Simulation summary

Within DFT-r2SCAN, an O atom (bonded to 3 In and 1 Zn; 2.98 Å from the defect) at interstitial H (charge -1; as a hydroxyl; nearest metals Zn at 2.6 Å, Zn at 2.7 Å, Zn at 2.8 Å, In at 2.9 Å and In at 3.3 Å) in InGaZnO₄ (amorphous, quench rate = 270 K/ps) (remark: not checked against measurements; a learned potential made the glass; metals trap two of the electrons, and in HSE06 such forms are almost never as stable as charge +1; includes a lasting rearrangement of the glass; without the cell's charged background, about 0.2 eV higher per unit of positive charge; with the core hole its sign may differ) is found to have an initial-state O 1s binding-energy shift (relative to its element's mean in the defect-free film) of 0.03 eV and an initial-state O 1s binding-energy shift (relative to the same atom without the defect) of -0.40 eV.
Within DFT-r2SCAN, Ti at the Σ = 5 (310)[001] symmetric tilt grain boundary in bcc Mo (substitutional solute on the Mo site, 3.19 atoms nm⁻²) (remark: the solute's site lies off the boundary plane) is found to have a shortest Ti-Mo distance of 2.64 Å, a Bader charge of the Ti solute of 1.18 e and an expansion normal to the boundary, relative to the clean one of -0.01 Å.
The band of the Hf-O stretch of OH bonded to two Hf (mixed with the skeletal bend at Hf bonded to three Cl and three O; one mode per cell) at the reacting site before the step O-H* + O-HfCl3* → (O)2HfCl2* + HCl (earlier: HfCl4 binds at O-H and loses Cl as HCl) on hydroxylated (-111) face of monoclinic-phase HfO₂ with singly coordinated OH at 2.3 nm⁻² and bridging OH at 2.3 nm⁻² (cell area 1.3 nm²) was studied in DFT-PBEsol (remark: not checked against measurements; less sure, as it couples to atoms that were held), where its infrared intensity (per cell, field normal to the surface) equals 2.4 km/mol.
The metal atom (of those within 4 Å) whose 1s level changes most at interstitial H (charge +1) in amorphous indium gallium zinc oxide with an atomic ratio of In:Ga:Zn = 1:1:2 was studied in LAK ΔSCF on r2SCAN geometries (remark: not checked against measurements; a learned potential made the glass), where its scatter (1σ) of the core-level Ga 2p binding-energy shift (over 7 sites where that is Ga) equals 0.19 eV.